KAgH2 (I4/mcm)
functional: DFT (r2SCAN)
density: 3.61 g/cm³
energy above competing phases: 40 meV/atom
cohesive energy: 2.22 eV/atom

HfPd (P4/mmm, No. 123)
functional: DFT (r2SCAN)
density: 12.96 g/cm³
cohesive energy: 5.86 eV/atom
states at Fermi level: 0.652 per eV per atom